Simulation summary

Ce2AlN3 (cerium aluminum nitride) [C2/c, No. 15] / r²SCAN / volume 14.7 Å3/atom
B2AsP [Pna21, No. 33] / r²SCAN / G-modulus 156 GPa / elastic modulus 351 GPa
Re2TiNi2TeO14 [P-31c, No. 163] / r2SCAN+U+rVV10 / D_calc 5.73 g/cm^3 / energy relative to competing phases 33 meV per atom
ErY2CuO6 [C2/m] / r²SCAN / D_calc 6.20 g/cm^3 / energy relative to competing phases 47 meV per atom
Zn4Fe2O7 (zinc iron oxide) [P2/m, No. 10] / r2SCAN+U / G-modulus 22 GPa / elastic modulus 58 GPa
GdMgSn intermetallic [I4/mmm, No. 139], (001) facet / r²SCAN / surface energy γ 0.77 J m-2
NaTaW2N4 (sodium tantalum tungsten nitride) [R-3m, No. 166] / r2SCAN+rVV10 / formation enthalpy -0.82 eV atom⁻¹
Ni5CuP4 (nickel copper phosphide) [I-4m2, No. 119] / r²SCAN / formation enthalpy -0.39 eV atom⁻¹